compound	space group	case	functional	remark	result
Ni2Ga2Al	P-3m1	(0001) surface, no spin	DFT (r2SCAN)	-	surface energy 1.62 J/m²
AgGa₂LiO₄	No. 7	(001) facet	DFT (r2SCAN)	-	surface energy 1.20 J/m²
MgSi₂Sr₂	No. 127	-	DFT (r2SCAN)	the magnetic order is undecided	net magnetic moment 0.11 μB per atom
Gd₂HfO₆Sr	No. 36	-	DFT (r2SCAN)	-	shear modulus 48 GPa; Young's modulus 127 GPa
Co₂Ni₂Pt	No. 139	-	DFT (r2SCAN)	-	net magnetic moment 1.14 μB per atom
Sr4Sm4Ga3AlO16	P4mm	-	DFT (r2SCAN)	-	distance from the electrons' edge to the other spin's 0.00 eV; electrons' distance to the next band at their edge 0.77 eV; holes' least distance to the next band, among the states near their edge 0.00 eV; hole mass in the lightest direction 1.23 mₑ; distance from the holes' edge to the other spin's 0.00 eV; holes' distance to the next band at their edge 0.00 eV
Na₂O₁₂SrV₄	No. 125	-	DFT (r2SCAN)	-	bulk modulus 45 GPa
Cl₃CuRb₂	No. 62	-	hybrid DFT (HSE06)	-	calculated band gap 3.83 eV
As₂K₃Sc	No. 72	-	hybrid DFT (HSE06)	-	calculated least direct gap 1.54 eV; calculated band gap with spin-orbit coupling 1.53 eV
Na2BaHgTe2	P-3m1	-	G₀W₀@r2SCAN (with r2SCAN's spin-orbit coupling added)	-	calculated least direct gap by G0W0 with spin-orbit coupling 2.09 eV; calculated excess of the least direct gap over the band gap by G0W0 with spin-orbit coupling 0.00 eV
HfLuN₂	No. 227	Vac(N)× defect, nitrogen chemical potential at its upper limit	DFT (r2SCAN)	-	formation energy 4.42 eV
Mg4As2O	R-3	(0001) surface	r2SCAN+rVV10	-	surface energy 0.59 J/m²
AlRuSc₂	No. 225	(331) facet	DFT (r2SCAN)	-	work function 3.40 eV
SmAu4Si2	Cmmm	-	DFT (r2SCAN)	-	formation energy -0.51 eV per atom
Al₁₀Si₂Sr₃	No. 12	-	DFT (r2SCAN)	-	density 3.02 g/cm³; energy above competing phases 32 meV/atom; cohesive energy 3.64 eV/atom; states at Fermi level 0.33 per eV per atom
lanthanum oxyorthosilicate	No. 36	-	DFT (r2SCAN)	-	density 5.50 g/cm³; energy above competing phases 113 meV/atom; cohesive energy 6.82 eV/atom
Mo₆N₂NiZn₃	No. 155	-	DFT (r2SCAN)	-	formation energy -0.24 eV per atom
NNaO₂W	No. 19	-	HSE06+D3	-	calculated least direct gap 1.93 eV; calculated band gap with spin-orbit coupling 1.86 eV; density 7.42 g/cm³; energy above competing phases 96 meV/atom
CsHf₂N₃	No. 164	-	DFT (r2SCAN)	-	bulk modulus 140 GPa
SnGe4Si	P42/n	-	hybrid DFT (HSE06)	-	calculated least direct gap 0.68 eV; calculated band gap with spin-orbit coupling 0.52 eV
AlHf₂Pt₂Sb	No. 122	-	hybrid DFT (HSE06)	-	calculated band gap 1.35 eV
Pb2BiVO6	Cmc21	-	DFT (r2SCAN)	-	calculated band gap 3.12 eV
Th5AgIn2	I4/mcm	(111) surface	DFT (r2SCAN)	-	surface energy 1.09 J/m²
Ba₄CuSi₁₉Zn₃	No. 161	(101̄1) facet	DFT (r2SCAN)	-	surface energy 0.96 J/m²
GeS₃Si	No. 14	-	the Wannier-Mott model (on r2SCAN's masses and permittivity)	by the Wannier-Mott model	calculated binding energy of the exciton that the optical gap counts 0.15 eV
Ba₃O₃Pb₂	No. 129	(001) facet	DFT (r2SCAN)	on the BaO side of (001), nearest to Ba and O	barrier to splitting gaseous H2 in r2SCAN 0.05 eV; barrier to splitting adsorbed H2 in r2SCAN 0.14 eV; transition-state energy for splitting H2 in r2SCAN 0.05 eV
O₇Pb₂Zr₂	No. 227	-	DFT (r2SCAN)	-	volume 14.0 Å³ per atom
CoNbSn half-Heusler	-	(110) facet, spin-unpolarized	DFT (r2SCAN)	-	surface energy 2.29 J/m²
FeCr2S4	C2/m	(30-1) surface	DFT (r2SCAN)	-	work function 5.18 eV
KNpO₄	No. 65	-	hybrid DFT (HSE06)	-	calculated least direct gap 2.89 eV
B₂Co₆Ge	No. 71	-	DFT (r2SCAN)	-	formation energy -0.09 eV per atom
lithium strontium orthosilicate	No. 121	-	hybrid DFT (HSE06)	-	calculated band gap 6.96 eV